Relaxed structures from a DFT study of the reaction C4H9S* → C4H8 + SH* at a full inhibitor layer of butanethiol (bound by BuSH + OH* → C4H9S* + H2O; 5.5 per nm²) on hydroxylated wurtzite ZnO(0001), with 5.6 bridging OH per nm²

They can include metastable forms and reference structures, such as a clean host or a free molecule. Learned potentials proposed many of the starting structures, and made any amorphous part.

A slab (C32H80O64S8Zn64), relaxed in r2SCAN+rVV10 with the first 72 atoms held:
248
Lattice="12.9027 0 0 -6.4513 11.174 0 0 0 32.5" pbc="T T F"
H -0.041 1.796 6
H 6.411 1.796 6
H -1.653 4.59 6
H 4.798 4.59 6
H -3.266 7.383 6
H 3.185 7.383 6
H -4.879 10.177 6
H 1.572 10.177 6
O -0.044 1.796 6.964
O 3.194 1.811 6.997
O 6.407 1.796 6.964
O 9.645 1.811 6.997
O -1.657 4.589 6.964
O 1.581 4.605 6.997
O 4.794 4.589 6.964
O 8.033 4.605 6.997
O -3.27 7.383 6.964
O -0.032 7.398 6.997
O 3.182 7.383 6.964
O 6.42 7.398 6.997
O -4.883 10.176 6.964
O -1.644 10.192 6.997
O 1.569 10.176 6.964
O 4.807 10.192 6.997
Zn 4.696 0.817 7.592
Zn 11.148 0.817 7.592
Zn 1.662 0.919 7.625
Zn 8.113 0.919 7.625
Zn 3.084 3.61 7.592
Zn 9.535 3.61 7.592
Zn 0.049 3.712 7.625
Zn 6.5 3.712 7.625
Zn 1.471 6.404 7.592
Zn 7.922 6.404 7.592
Zn -1.564 6.506 7.625
Zn 4.887 6.506 7.625
Zn -0.142 9.197 7.592
Zn 6.309 9.197 7.592
Zn -3.177 9.299 7.625
Zn 3.275 9.299 7.625
O 1.54 0.836 9.559
O 7.991 0.836 9.559
O 4.808 0.884 9.586
O 11.26 0.884 9.586
O -0.073 3.629 9.559
O 6.379 3.629 9.559
O 3.196 3.677 9.586
O 9.647 3.677 9.586
O -1.686 6.423 9.559
O 4.766 6.423 9.559
O 1.583 6.471 9.586
O 8.034 6.471 9.586
O -3.298 9.216 9.559
O 3.153 9.216 9.559
O -0.03 9.264 9.586
O 6.421 9.264 9.586
Zn 3.163 1.796 10.166
Zn 9.615 1.796 10.166
Zn 1.551 4.59 10.166
Zn 8.002 4.59 10.166
Zn -0.062 7.383 10.166
Zn 6.389 7.383 10.166
Zn -1.675 10.177 10.166
Zn 4.776 10.177 10.166
Zn -0.034 1.787 10.272
Zn 6.417 1.787 10.272
Zn -1.647 4.58 10.272
Zn 4.804 4.58 10.272
Zn -3.26 7.374 10.272
Zn 3.191 7.374 10.272
Zn -4.873 10.168 10.272
Zn 1.578 10.168 10.272
O 9.648 1.832 12.138
O 1.526 4.529 12.138
O -0.031 7.422 12.142
O 4.761 10.117 12.14
O 6.383 1.736 12.205
O -0.051 1.802 12.223
O 3.156 1.792 12.158
O -1.662 4.591 12.226
O 4.818 4.625 12.204
O 8.001 4.591 12.16
O -3.29 7.322 12.206
O 3.174 7.389 12.22
O 6.39 7.381 12.16
O -4.854 10.213 12.205
O -1.668 10.169 12.16
O 1.566 10.174 12.225
Zn 11.226 0.814 12.741
Zn 1.546 6.401 12.737
Zn 4.736 0.845 12.848
Zn 8.06 0.884 12.794
Zn 6.412 3.617 12.775
Zn 3.186 3.668 12.761
Zn 9.602 3.676 12.846
Zn -1.616 6.473 12.808
Zn -3.261 9.202 12.779
Zn 6.419 9.255 12.771
Zn 1.561 0.89 12.886
Zn -0.068 3.657 12.907
Zn 7.97 6.44 12.863
Zn 4.791 6.482 12.876
Zn 3.164 9.244 12.9
Zn -0.068 9.262 12.863
O 11.24 0.679 14.675
O 8.17 0.946 14.727
O 6.401 3.47 14.699
O 3.308 3.726 14.703
O 1.565 6.26 14.668
O -1.506 6.534 14.743
O -3.262 9.06 14.703
O 6.553 9.315 14.713
O 4.67 0.849 14.84
O 9.572 3.724 14.843
O 1.509 0.922 14.871
O -0.151 3.652 14.896
O 4.741 6.517 14.857
O 7.913 6.451 14.861
O 3.091 9.238 14.888
O -0.076 9.315 14.869
Zn 6.421 1.656 15.412
Zn 9.764 1.833 15.406
Zn 4.899 4.615 15.393
Zn -3.241 7.256 15.449
Zn 0.097 7.412 15.418
Zn -4.752 10.198 15.409
Zn -0.172 1.75 15.5
Zn 3.141 1.901 15.495
Zn 1.604 4.466 15.452
Zn 7.897 4.558 15.491
Zn -1.71 4.701 15.503
Zn 3.06 7.336 15.486
Zn 6.36 7.493 15.506
Zn -1.76 10.14 15.51
Zn 4.841 10.06 15.451
Zn 1.555 10.3 15.509
S 6.776 0.219 17.291
S 11.19 1.554 17.308
S 1.972 2.968 17.306
S 6.343 4.424 17.276
S -2.906 5.769 17.312
S 1.547 7.094 17.294
S 5.184 8.605 17.315
S -3.279 9.937 17.308
H 8.413 1.867 18.012
H 3.358 4.732 18.22
H -1.446 7.496 18.178
H 6.542 10.398 18.21
H 3.936 0.82 18.297
H -0.851 3.552 18.335
H 7.138 6.409 18.384
H 2.321 9.095 18.376
C 7.608 1.317 18.505
C -1.763 6.517 18.544
H 7.299 8.822 18.458
C 6.354 9.365 18.516
H 4.003 3.131 18.595
C 3.089 3.727 18.554
H -0.877 5.882 18.611
C -1.556 2.78 18.657
C 6.453 5.605 18.667
C 1.671 8.273 18.684
C -3.036 11.116 18.685
H 6.845 2.048 18.781
H 10.37 3.252 18.796
H 5.462 6.042 18.811
H 0.673 8.683 18.858
H 2.429 0.256 19.034
H -1.3 10.062 19.304
H 9.048 0.054 19.473
C 8.122 0.583 19.727
H -0.066 1.701 19.743
H 7.943 4.496 19.729
H 3.222 7.214 19.706
H 1.552 4.46 19.849
H -3.281 7.35 19.802
C -2.208 10.452 19.775
C -1.066 2.113 19.929
C 2.409 3.779 19.909
C 6.942 4.901 19.919
C -2.439 6.652 19.896
C 2.219 7.596 19.929
C 5.797 9.321 19.926
H 4.887 9.93 19.976
H 0.946 10.994 20.032
H 2 2.791 20.148
H 6.295 4.04 20.124
H 11.191 1.261 20.169
H -2.867 5.687 20.192
H 1.598 6.728 20.178
H 5.499 8.294 20.168
H -2.758 9.591 20.171
H 5.077 1.125 20.502
H 9.058 2.327 20.574
H -0.979 8.051 20.636
H -5.849 10.863 20.744
H 3.764 5.209 20.771
H -5.154 9.258 20.824
H 2.897 9.411 20.845
C 4.629 0.214 20.919
C 8.36 1.543 20.888
H -0.375 3.922 20.865
H 7.614 6.676 20.938
C 3.353 4.225 21.02
C -1.476 7.136 20.975
C 6.812 9.815 20.95
H 7.42 2.056 21.119
C -1.015 3.07 21.116
H 4.206 3.538 21.064
C 6.974 5.81 21.141
H -0.683 6.39 21.108
C 2.283 8.549 21.116
H 2.667 1.08 21.289
H 10.887 3.483 21.295
H 5.967 6.207 21.321
H 1.279 8.944 21.317
H -1.036 10.909 21.514
C 3.466 0.574 21.835
H 9.822 0.334 21.942
C 8.881 0.854 22.141
H 0.482 1.95 22.212
H 8.464 4.665 22.222
H 3.825 7.468 22.189
H -2.959 8.144 22.195
H 1.767 4.894 22.338
C -2.174 7.39 22.304
H -3.415 10.848 22.284
C -0.505 2.39 22.379
C 2.667 4.274 22.378
C 7.465 5.08 22.384
C 2.84 7.904 22.376
C 6.316 9.669 22.382
H 8.168 0.108 22.501
H 5.364 10.189 22.521
H 3.783 1.234 22.644
H 6.802 4.246 22.632
H 6.153 8.617 22.631
H 11.729 1.583 22.685
H 2.36 3.276 22.696
H -2.648 6.478 22.677
H 2.188 7.105 22.732
H 9.057 1.569 22.947
H 3.323 4.687 23.147
H -1.477 7.742 23.067
H 7.028 10.081 23.1
H -0.42 3.091 23.212
H 2.948 8.633 23.182
H 7.512 5.741 23.251

A slab (C28H72O64S8Zn64), relaxed in r2SCAN+rVV10 with the first 72 atoms held:
236
Lattice="12.9027 0 0 -6.4513 11.174 0 0 0 32.5" pbc="T T F"
H -0.041 1.796 6
H 6.411 1.796 6
H -1.653 4.59 6
H 4.798 4.59 6
H -3.266 7.383 6
H 3.185 7.383 6
H -4.879 10.177 6
H 1.572 10.177 6
O -0.044 1.796 6.964
O 3.194 1.811 6.997
O 6.407 1.796 6.964
O 9.645 1.811 6.997
O -1.657 4.589 6.964
O 1.581 4.605 6.997
O 4.794 4.589 6.964
O 8.033 4.605 6.997
O -3.27 7.383 6.964
O -0.032 7.398 6.997
O 3.182 7.383 6.964
O 6.42 7.398 6.997
O -4.883 10.176 6.964
O -1.644 10.192 6.997
O 1.569 10.176 6.964
O 4.807 10.192 6.997
Zn 4.696 0.817 7.592
Zn 11.148 0.817 7.592
Zn 1.662 0.919 7.625
Zn 8.113 0.919 7.625
Zn 3.084 3.61 7.592
Zn 9.535 3.61 7.592
Zn 0.049 3.712 7.625
Zn 6.5 3.712 7.625
Zn 1.471 6.404 7.592
Zn 7.922 6.404 7.592
Zn -1.564 6.506 7.625
Zn 4.887 6.506 7.625
Zn -0.142 9.197 7.592
Zn 6.309 9.197 7.592
Zn -3.177 9.299 7.625
Zn 3.275 9.299 7.625
O 1.54 0.836 9.559
O 7.991 0.836 9.559
O 4.808 0.884 9.586
O 11.26 0.884 9.586
O -0.073 3.629 9.559
O 6.379 3.629 9.559
O 3.196 3.677 9.586
O 9.647 3.677 9.586
O -1.686 6.423 9.559
O 4.766 6.423 9.559
O 1.583 6.471 9.586
O 8.034 6.471 9.586
O -3.298 9.216 9.559
O 3.153 9.216 9.559
O -0.03 9.264 9.586
O 6.421 9.264 9.586
Zn 3.163 1.796 10.166
Zn 9.615 1.796 10.166
Zn 1.551 4.59 10.166
Zn 8.002 4.59 10.166
Zn -0.062 7.383 10.166
Zn 6.389 7.383 10.166
Zn -1.675 10.177 10.166
Zn 4.776 10.177 10.166
Zn -0.034 1.787 10.272
Zn 6.417 1.787 10.272
Zn -1.647 4.58 10.272
Zn 4.804 4.58 10.272
Zn -3.26 7.374 10.272
Zn 3.191 7.374 10.272
Zn -4.873 10.168 10.272
Zn 1.578 10.168 10.272
O 9.645 1.83 12.138
O 1.526 4.531 12.137
O -0.031 7.427 12.142
O 4.761 10.12 12.139
O 6.38 1.73 12.205
O -0.053 1.804 12.222
O 3.155 1.792 12.158
O -1.662 4.594 12.226
O 4.819 4.623 12.203
O 8 4.587 12.157
O -3.285 7.322 12.206
O 3.177 7.391 12.224
O 6.394 7.379 12.157
O -4.851 10.215 12.205
O -1.67 10.17 12.16
O 1.564 10.173 12.228
Zn 11.224 0.817 12.746
Zn 1.544 6.402 12.732
Zn 8.059 0.884 12.801
Zn 6.412 3.612 12.774
Zn 3.185 3.668 12.76
Zn 9.603 3.674 12.844
Zn -1.612 6.475 12.815
Zn -3.261 9.201 12.783
Zn 6.421 9.255 12.759
Zn 4.732 0.844 12.855
Zn 1.558 0.894 12.886
Zn -0.07 3.657 12.907
Zn 7.975 6.436 12.859
Zn 4.796 6.479 12.869
Zn 3.164 9.248 12.9
Zn -0.073 9.266 12.869
O 11.239 0.682 14.679
O 8.165 0.946 14.734
O 6.397 3.461 14.696
O 3.307 3.733 14.701
O 1.565 6.266 14.666
O -3.268 9.056 14.707
O 6.554 9.311 14.698
O 4.654 0.844 14.848
O 9.572 3.721 14.838
O -1.49 6.54 14.75
O 1.502 0.93 14.87
O -0.153 3.657 14.894
O 7.924 6.442 14.853
O 4.758 6.516 14.852
O 3.101 9.247 14.894
O -0.087 9.322 14.877
Zn 6.409 1.649 15.418
Zn 9.76 1.833 15.418
Zn 1.6 4.474 15.449
Zn 4.902 4.61 15.392
Zn -3.235 7.251 15.45
Zn 0.116 7.424 15.42
Zn 4.852 10.057 15.437
Zn -4.758 10.207 15.401
Zn -0.179 1.758 15.512
Zn 3.13 1.911 15.497
Zn 7.898 4.548 15.487
Zn -1.714 4.701 15.504
Zn 3.078 7.333 15.452
Zn 6.376 7.489 15.489
Zn -1.783 10.138 15.533
Zn 1.55 10.3 15.511
S 6.744 0.199 17.291
S 11.18 1.561 17.313
S 1.957 2.994 17.303
S 6.352 4.42 17.271
S -2.887 5.777 17.314
S 1.635 7.146 17.294
S -3.348 9.932 17.329
S 5.349 8.673 17.362
H 6.46 9.35 17.719
H 8.36 1.844 18.056
H -1.389 7.518 18.092
H 3.448 4.698 18.173
H 2.478 9.196 18.238
H 3.923 0.82 18.261
H -0.853 3.534 18.379
H 7.173 6.403 18.368
C 7.534 1.305 18.528
H -0.775 5.907 18.475
C -1.671 6.532 18.472
C 3.07 3.748 18.557
C 1.892 8.365 18.635
C -1.575 2.769 18.678
H 3.922 3.077 18.689
C 6.502 5.594 18.666
C -3.095 11.152 18.669
H 6.767 2.043 18.769
H 10.357 3.254 18.805
H 5.516 6.027 18.848
H 0.913 8.756 18.92
H 2.376 0.346 18.977
H -1.396 10.096 19.383
H 8.912 0.016 19.546
H 3.524 7.249 19.456
H 8.008 4.442 19.656
H 1.564 4.723 19.727
C 8.004 0.582 19.773
H -0.13 1.642 19.788
H -3.105 7.338 19.84
C 2.603 7.724 19.814
C -2.319 10.506 19.806
C 2.334 3.954 19.867
C 7.033 4.882 19.895
C -2.251 6.652 19.867
C -1.12 2.083 19.955
H 1.803 3.034 20.134
H 6.367 4.048 20.146
H 0.795 11.028 20.088
H 11.11 1.248 20.182
H -2.641 5.678 20.186
H 1.974 6.928 20.228
H -2.893 9.66 20.202
H 4.976 1.18 20.518
H -0.799 8.096 20.538
H 3.615 9.493 20.474
H 8.991 2.313 20.581
H 3.801 5.27 20.74
H 7.806 6.654 20.835
C 4.473 0.299 20.938
C 8.265 1.562 20.912
H -0.413 3.885 20.897
H -0.381 6.433 20.901
C -1.218 7.141 20.876
C 2.946 8.736 20.899
C 3.271 4.348 21.003
H 2.525 1.246 21.136
H 7.342 2.113 21.123
C -1.068 3.041 21.141
H 4.04 3.574 21.116
C 7.166 5.806 21.099
H 2.035 9.265 21.2
H 10.838 3.468 21.308
H 6.183 6.226 21.341
H -1.248 10.995 21.601
C 3.262 0.73 21.755
H 4.519 7.588 21.85
H 9.68 0.335 22.008
H 8.71 4.653 22.092
C 3.597 8.108 22.121
C 8.758 0.892 22.186
H 1.738 5.274 22.226
H -3.684 11.036 22.2
H 0.409 1.925 22.269
C 2.532 4.528 22.322
C 7.731 5.087 22.317
C -1.801 7.3 22.273
H -2.623 8.021 22.272
C -0.583 2.36 22.414
H 8.017 0.184 22.567
H 3.542 1.407 22.564
H 2.063 3.592 22.634
H 7.076 4.269 22.628
H -2.2 6.35 22.639
H 2.932 7.38 22.592
H 11.647 1.551 22.703
H 3.849 8.862 22.869
H 8.954 1.626 22.97
H -1.052 7.647 22.987
H 3.201 4.853 23.121
H -0.521 3.061 23.249
H 7.852 5.762 23.166
